Simulation summary

otherwise H-terminated Si(001)-2×1, band of the Ge-H stretch of GeH bonded to Ge and two Si (one mode per cell) at the reacting site after the step GeH4(g) → GeH3* + H* (at the two atoms of one dimer (bare Ge and bare Ge)), 2.4 nm² cell by DFT-PBEsol (remark: not checked against measurements; the product may have lower forms) → IR intensity per cell with the field normal to the surface 17 km/mol